- Ge [Fd-3m], Pb on Ge's site at the coherent twin boundary on (111), charge 0, relative to its site in the bulk: PBEsol on rescaled r2SCAN geometries (VASP) (remark: not checked against measurements) site energy at 1.2 Å from the fault center (hexagonal stacking) -0.042 eV, site energy at 2.1 Å from the fault center (cubic stacking) -0.006 eV
- gaseous P(OH)⁻, doublet, anion of: hydroxophosphorus: ωB97X-D3(BJ) E_ZPE 0.347 eV
- Ti-doped polar orthorhombic ZrO₂ (Pca2₁) with Ti on 9.38% of cation sites, no applied stress, one quasirandom Zr₂₉Ti₃O₆₄ supercell, lowest-energy route found for polarity inversion of 32 f.u., path unconstrained: DFT (r2SCAN) (remark: not checked against measurements) polarization switching barrier 16.6 meV per formula unit
- α-cristobalite SiO2(101) with 4.9 single silanols per nm², reaction O-SiH2(NEt2)* → O-SiH2(NHEt)* + CH2=CH2 (alkene elimination; following O-H* + SiH2(NEt2)2 → O-SiH2(NEt2)* + HNEt2; the grafted Si is bonded to one O of the surface), 1.63 nm² cell: r2SCAN+rVV10 TS distance between the O and H atoms that become bonded 1.22 Å, TS distance between the N and H atoms that become bonded 1.02 Å, TS bond length of the N–C bond that is cleaved 2.02 Å, TS bond length of the C–H bond that is cleaved 1.38 Å, TS bond length of the O–H bond that is cleaved 2.22 Å, lower limit of the transition-state imaginary frequency 967 cm⁻¹
- zinc-blende AlP [F-43m, no. 216], zinc-on-aluminum substitution (ZnAl), net charge -1 per defect, number density 1 x 10^20/cm^3, scattering by free charge carriers excluded: r2SCAN + T-matrix and Boltzmann transport (remark: this method missed its lab check on dopants that give free carriers; the defect's scattering is probably a little low) average defect scattering rate of 1 THz phonons from the force-constant difference alone 0.0062 ns⁻¹, average defect scattering rate of 1.5 THz phonons from the force-constant difference alone 0.033 ns⁻¹, average defect scattering rate of 2 THz phonons from the force-constant difference alone 0.12 ns⁻¹, average defect scattering rate of 3 THz phonons from the force-constant difference alone 1.9 ns⁻¹, average defect scattering rate of 4 THz phonons from the force-constant difference alone 20 ns⁻¹, average defect scattering rate of 6 THz phonons from the force-constant difference alone 28 ns⁻¹
- Al diffusion along the Σ5 (310)[001] symmetric tilt grain boundary in fcc Cu: RPBE (remark: the same calculation in r2SCAN missed its lab check) segregation energy, E_seg, with respect to the most stable bulk site in Cu (negative for attraction) -0.10 eV
- cubic NiSi₂ [Fm-3m, no. 225], isolated [100] nanowire with a diameter of 0.43 nm, made, wire stoichiometry Ni₂Si₄, 6 atoms in the 1D unit cell: PBEsol on rescaled r2SCAN geometries (remark: not checked against measurements; partly reconstructed from the ideal cut) formation energy per atom relative to the parent bulk crystal at 0 K 1.448 eV atom⁻¹, excess energy normalized by the nominal surface area at 0 K 1.91 J/m^2
- gaseous AlF3(PMe3), name: trifluoro(trimethylphosphine)aluminium: PBE0-D3(BJ)//ωB97X-D3(BJ) (remark: not checked against measurements; the ion is at best metastable; a dipole-bound anion wouldn't show in this basis) adiabatic electron affinity for forming the anion as weakly bound fragments -0.28 eV